{"formula": "the reaction HCOOH* → CHOH* + O* on Mo(110) precovered with 2.3 (EtCp) per nm²", "case": "1.75 nm² cell", "xc": "harmonic transition-state theory on optB88-vdW//rev-vdW-DF2", "remark": "the same calculation in rev-vdW-DF2 missed its lab check on clean surfaces' barriers; any barrier to entering the layer is left out", "log10 of the reaction probability per collision from the gas (300 °C, if the layer doesn't block it)": 0.0}
{"formula": "elementary step SiCl4* → SiCl3* + Cl* on the Si-terminated (10-12) surface of NbSi2 at a preadsorbed Si coverage of 13.7 nm⁻²", "case": "surface cell area 1.53 nm²", "xc": "harmonic transition-state theory on RPBE//rev-vdW-DF2", "remark": "the layer has a lower arrangement that the search missed; may be too fast, as any rise to the separated fragments isn't counted", "log10 of the reaction probability per collision from the gas (300 °C)": -11.2}
{"formula": "reaction H2* → 2 H* on Ru(0001) precovered with 1.3 cymene per nm²", "case": "1.59 nm² cell, cymene: p-cymene", "xc": "harmonic transition-state theory on rev-vdW-DF2", "remark": "this method missed its lab check on clean surfaces' barriers; any barrier to entering the layer is left out", "log10 of the reaction probability per collision from the gas (300 °C, if the layer doesn't block it)": 0.0}
{"formula": "reaction HCOOH* → HCO* + OH* on Rh(211) precovered with 1.7 acac per nm²", "case": "1.78 nm² cell, acac: acetylacetonate", "xc": "harmonic transition-state theory on RPBE//rev-vdW-DF2", "remark": "any barrier to entering the layer is left out", "log10 of the reaction probability per collision from the gas (300 °C, if the layer doesn't block it)": -8.6}